PBEsol ΔSCF on r²SCAN geometries predicts that an N atom (bonded to 5 Ti at 2.07 to 2.14 Å; in the electrode's outer plane) in a stack of amorphous Ta2O5 between TiN(001) electrodes (remark: atoms' shifts narrowly missed their lab check; one small model of the interface) has a N 1s BE (vs. E_F, calibrated to one measured line) of 396.84 eV, a N 1s binding energy shift relative to the average peak position in the electrode interior of -0.55 eV, an initial-state shift ΔE_B of the N 1s level relative to its mean in the interior of the electrode of -0.45 eV and a total minus initial-state N 1s core-level shift, both referenced to the mean line inside the electrode of -0.10 eV.

rev-vdW-DF2 on r²SCAN+rVV10 geometries predicts that one NO molecule in amorphous SiO2 of low density (at one cell's lowest site, centred 3.27 Å from the nearest atom of the undisturbed glass, closest contact N to O 3.06 Å) (remark: not checked against measurements; the glass is a bond-switching model; the search can miss sites where the gas takes an electron or reacts) has an incorporation energy E_inc (free-gas reference, negative means bound) of -0.31 eV.

ωB97X-D3(BJ) gives the gas-phase protolysis ScCp2Cl + N2H4 → Sc(NH2NH)Cp2 + HCl a Sc-N bond length in the first product (bond formed by the reaction) of 2.07 Å, a Mayer bond order of the new Sc-N bond in the first product of 1.40, a Sc Hirshfeld charge (first product) of 0.41 e, a H–Cl internuclear separation for the new bond in the second-listed product of 1.28 Å and a H-Cl Mayer BO (bond formed, product 2) of 0.99.

DFT-HSE06 predicts that substitutional platinum on the zirconium site (Pt_Zr) in monoclinic zirconia (net spin 0 μB at charge -2 and 1 μB at charge -3) (remark: one charge is never the lowest (negative U)) has a configuration coordinate displacement ΔQ for the -2/-3 transition of 2.53 amu^½ Å and a maximum displacement of any atom between the q = -2 and q = -3 geometries of 0.31 Å.

DFT-r2SCAN gives a Ga atom (neighbours O at 1.86, 1.87 and 2.06 Å; nearest metal Ga at 3.01 Å; 1.84 Å from the defect) with the most spin in its sphere at an O vacancy holding one H (charge 0; as H on metal; the missing O was bonded to 2 Ga and 1 Zn; nearest metals Ga at 1.8 Å, Ga at 1.8 Å, Ga at 3.5 Å, Zn at 3.6 Å and Zn at 3.6 Å) in amorphous Ga-Zn oxide (Ga:Zn = 1:1) (remark: not checked against measurements; a learned potential made the glass; this method's Ga and In couplings were 30 to 70% too small in two measured radicals; the isotropic part lacks core polarization; this form is never the stable one in HSE06) an isotropic component of the ⁶⁹Ga hyperfine coupling tensor of 4256 MHz, a principal hyperfine parameter A_ii(⁶⁹Ga), smallest by absolute value of 4189 MHz, a principal value of A(⁶⁹Ga) with the second-largest magnitude of 4192 MHz and a principal ⁶⁹Ga HFCC (largest in magnitude) of 4387 MHz.

DD-RSH-CAM gives substitutional antimony on the gallium site (Sb_Ga) in GaAl3P4 in P-43m, No. 215 (an ordered alloy) (remark: a charge may not be stable) a lowest value of q among the stable charge states of -1 e.

r²SCAN on HSE06 geometries gives substitutional molybdenum on the zinc site (Mo_Zn) in B4 zinc oxide (charge +3, spin 1/2, about Cs symmetry, nucleus: O with 1 Mo at 1.79 Å and 2 Zn at 2.13 to 2.14 Å, 1.79 Å from the atom with the most spin) (remark: in a test radical the isotropic part was over 25% off the all-electron value) an isotropic hyperfine interaction with the oxygen-17 nucleus of 3.17 MHz and a ¹⁷O dipolar hyperfine coupling T (A∥ = a_iso + 2T) of 1.92 MHz.

HSE06 ΔSCF on r²SCAN+rVV10 geometries gives a surface N atom (bonded to 4 Al; 0.1 Å below the adsorbate-free surface's top heavy atom) beside reacted TaCl5 (split into Cl4Ta (on Al and N) and Cl (on Al)) on clean AlN(10-10) (coverage 1.08 per nm²) (remark: its lab check passed, but had no case like this; other products may be lower) a N 1s BE (vs. E_vac of the adsorbate-free surface, one-point calibration to experiment) of 400.99 eV and a ΔE_B(N 1s) relative to the substrate line of -0.13 eV.

DFT-HSE06 predicts that the complex formed by substitutional tantalum on the hafnium site and a zirconium vacancy defect (Ta_Hf–Vac_Zr) in HZO (HfZrO4) in Pc, No. 7 (an ordered alloy, in its lowest form at each charge) (remark: not checked against measurements) has a formation energy relative to the unstrained crystal at -1.5% hydrostatic volume strain, charge -3, Fermi energy at the valence band edge of 118 meV, a formation energy relative to the unstrained crystal at +1.5% hydrostatic volume strain, charge -3, Fermi energy at the valence band edge of -125 meV, a formation energy at -2% (001) biaxial strain relative to the unstrained crystal, charge state -3, Fermi level at the valence band maximum of -5 meV, a formation energy at +2% (001) biaxial strain relative to the unstrained crystal, charge state -3, Fermi level at the valence band maximum of -192 meV, a strain-induced shift in formation energy for charge state q = -3 with E_F at the valence band maximum, uniaxial stress along [100], ε = -1% of -56 meV and a strain-induced shift in formation energy for charge state q = -3 with E_F at the valence band maximum, uniaxial stress along [100], ε = +1% of 38 meV.

DFT-r2SCAN gives an As vacancy near the interface of HfO2 on GaAs(110) (5.0 Å into the GaAs from interface 1, the upper (110) face of GaAs against HfO2, at a site bonded to 4 Ga) (remark: one site in one model; the same calculation in HSE06 missed its lab check) a +1/-1 CTL relative to the GaAs VBM of 0.53 eV.

r²SCAN on HSE06 geometries predicts that the complex formed by substitutional cadmium on the gallium site and substitutional silicon on the gallium site (Cd_Ga–Si_Ga) in wurtzite gallium nitride in P63mc, No. 186 (charge +1, spin 1/2, about C1 symmetry) has a total net spin on cadmium atoms of 0.04 electrons, a total net spin on gallium atoms of -0.03 electrons, a total net spin on nitrogen atoms of 1.00 electrons and a total net spin on silicon atoms of 0.00 electrons.

r²SCAN with semicore states predicts that an O atom (bonded to 2 In and 1 Ga at 1.87 to 2.13 Å) in amorphous ternary oxide containing indium and gallium in a mole ratio of 1 to 5 (defect-free, quenched sample 6) (remark: such values missed their lab check; a learned potential made the glass) has a ¹⁷O C_Q of 4.81 MHz.

DFT-r2SCAN gives ruthenium dioxide (RuO2) in P42/mnm, No. 136 (rutile-type structure, in shear on (110) along [001], other stresses relaxed) (remark: run without spin, though a magnetic state lies lower at the highest stress) a shear stress (true) at 1.4% applied shear strain of 1.72 GPa, a shear stress (true) at 3.5% applied shear strain of 4.31 GPa, a shear stress (true) at 7% applied shear strain of 8.58 GPa, a shear stress (true) at 10.5% applied shear strain of 12.8 GPa, a shear stress (true) at 14% applied shear strain of 16.9 GPa and a shear stress (true) at 17.5% applied shear strain of 20.8 GPa.

DFT-HSE06 predicts that an N vacancy with added H near the interface of Al2SiO5 on GaN(0001) (1.5 Å into the GaN from interface 1, the Ga face, (0001), of GaN against Al2SiO5) (remark: one site in one model; the passivant doesn't stay bonded at the defect; its depth differs with its charge) has a net magnetic moment (spin only) in charge state +4 of 0.00 μ_B, a d(H–O), shortest bond of the H atom, q = +4 of 0.987 Å and an atomic charge of H in the intrinsic atomic orbital basis, charge state +4 of 0.41 e.

DFT-HSE06 gives O_i near the a-HfO2/a-InGa3Zn2O8 interface (5.9 Å into the amorphous InGa3Zn2O8 from interface 1, bonded to 1 Ga + 1 O + 1 Zn at charge 0, bonded to 3 Ga at charge -2) (remark: one site in one model; a metastable level; the glass itself may hold the carrier; the defect moves or rebonds away from this site; its depth differs with its charge; this method missed its lab check; includes rebonding) a configuration coordinate displacement ΔQ for the 0/-1 transition of 16.9 amu^½ Å.

PBEsol + Landauer transport predicts that Mg substituting for Cu at the (112)[1-10] symmetric tilt grain boundary in θ-CuAl2 (1.21 solute atoms per nm²) (remark: the same calculation in r2SCAN missed its lab check on pure metals' clean boundaries; may include another fault beside the boundary; a lower structure may exist; may not be converged) has a Δγ_GB (specific resistance change from the clean GB) of 0.005 fΩ m², a RA of 0.521 fΩ m², a mean probability of electron backscattering at the interface of 34.9 % and a Landauer conductance per unit cross-sectional area of 0.6696 ×10¹⁵ S/m².

r²SCAN-D4//ωB97X-D3(BJ) predicts that the gas-phase ion-pair formation e⁻ + As(NMe2)2 → As(NMe2)⁻ + NMe2⁺ (rearranged) + e⁻ (remark: not checked against measurements) has a thermochemical threshold E_th(0 K) of 7.35 eV.

HSE06 on r²SCAN+rVV10 geometries predicts that cubic rocksalt (B1) ZnS with 33.3% magnesium substitution on the cation sublattice (stress-free, one quasi-random Zn32Mg16S48 cell) (remark: the same calculation in r2SCAN+rVV10 missed its lab check) has a ΔE vs. wurtzite (B4) of 408.5 meV per formula unit.

r²SCAN with semicore states predicts that a Ga atom (bonded to 4 O at 1.83 to 1.86 Å) in amorphous In-Ga-Zn oxide (In:Ga:Zn = 4:1:1) (defect-free, quenched sample 7) (remark: such values missed their lab check; a learned potential made the glass) has a ⁷¹Ga C_Q of 7.3 MHz.

DFT-r2SCAN gives a Ga atom (bonded to 4 O; 3.39 Å from the defect) at interstitial H (charge -1; as H on metal; nearest metals Ga at 1.7 Å, Zn at 1.7 Å, Ga at 3.0 Å, Ga at 3.1 Å and Ga at 3.2 Å) in amorphous ternary oxide containing gallium and zinc in a mole ratio of 5 to 1 (remark: such values missed their lab check; a learned potential made the glass; usually not the lowest form at this charge; includes a lasting rearrangement of the glass) a ⁷¹Ga C_Q of -21.7 MHz and a η (EFG) of 0.80.

ωB97X-D3(BJ) gives the entrance-channel complex of the gas-phase RhH(CO)4 + Br → Rh(CO)4 + HBr abstraction (doublet) a r(Rh–H) of the scissile bond of 1.56 Å, a bond order (Mayer) of the Rh–H bond broken on going from reactants to products of 0.84, a bromine–hydrogen distance for the bond that the reaction forms of 3.11 Å and a MBO of the Br–H bond that forms in the reaction of 0.00.

RPBE gives W diffusion along the fcc Rh Σ3[1-10](111) STGB (remark: the same calculation in r2SCAN missed its lab check) a segregation energy, E_seg, with respect to the most stable bulk site in Rh (negative for attraction) of -0.05 eV.

LAK on r²SCAN geometries predicts that an In atom (neighbours O at 2.05, 2.08, 2.12, 2.18 and 2.21 Å; nearest metal In at 3.03 Å; 2.67 Å from the defect) at interstitial H (charge +1; as a hydroxyl; nearest metals In at 2.6 Å, In at 2.7 Å, In at 2.7 Å, Zn at 2.9 Å and Ga at 2.9 Å) in amorphous 5:1:6 indium-gallium-zinc oxide (remark: such values missed their lab check, which had only other elements; a learned potential made the glass; includes a lasting rearrangement of the glass) has a QCC C_Q for In-115 of -249 MHz and a η (EFG) of 0.36.

ωB97M-V/SMD//B3LYP-D4 gives the fourth TS on the aqueous pathway for H3PO4-induced Si–O bond cleavage in the SiF3–OSi(OH)3 cluster representing SiO2 (6 further explicit waters, etchant at 1 mol/L, associative path; at this point: Si-O breaks and H transfer) a WBI of the Si–O bond to the leaving group of 0.07, an IAO atomic charge at the Si centre of 2.00 e and a q_IAO(leaving O) of -0.91 e.